DFT results

[HSE] Ag2BaSi2 [I4/mmm], (110) in-plane biaxial strain of -2%: density of states N(E) averaged over approximately E_F ± 0.2 eV = 0.321 states/eV per atom, total energy per atom referenced to zero strain = 7.314 meV per atom, average in-plane stress (σ_xx + σ_yy)/2 (tensile > 0) = -2.706 GPa
[r²SCAN] MoPt3 [Pmmm]: ΔE_f = -0.3 eV/atom
[MACE-MPA-0 (machine-learned potential)] CdNaO4P [I-4], (100) in-plane biaxial strain of -3%: total energy per atom referenced to zero strain = 6.607 meV per atom, average in-plane stress (σ_xx + σ_yy)/2 (tensile > 0) = -2.235 GPa
[r2SCANh] AlCd3O6Sc [R3m], at 4 gigapascals: calculated E_g = 1.9 eV